Computed values

Compound & Symmetry & Theory & Result \\
\hline
Nb3 Ru1 & P4/mmm, tetragonal & r2SCAN & formation enthalpy -0.2 eV per atom \\
Hg1 I16 Pb7 & C2/m, monoclinic & HSE06 & theoretical band gap E_g 2.2 eV \\
CdI2-type HfTe2 & - & r2SCAN+rVV10 & formation enthalpy -1.0 eV per atom \\
F6 Ir1 Rb3 & P2_1/c, monoclinic & r2SCAN & average volume per atom 19 A^3/atom \\
Ba1 Fe2 O6 Sr1 & P4/mmm, tetragonal & r2SCAN+U & total magnetic moment per atom 0.8 μB/atom \\
Mg-MOF-74 with Ni substituted at 1 of the six metal sites and F on the linker rings & - & r2SCAN-D4 & E_bind(PH3) 95.1 kJ mol⁻¹; mass density 1.10 g/cc; largest pore cavity diameter d_LCD 11.1 angstrom; PLD 9.7 angstrom \\
crystal of GaAs with magnesium doping of 10^15.4 per cm³, thermally annealed at 450 °C following 600 °C growth at anion share 0.5 under hydrogen at 10^−1 bar & - & VASP (PBEsol) & log10 of the hole concentration in cm⁻³ 16.42; acceptor depth 0.0202 eV; dopant chemical potential relative to saturation -0.742 eV \\
Rb5TeCl3 & P4/mmm & r2SCAN+rVV10 & total magnetic moment per atom 0.0 μB/atom \\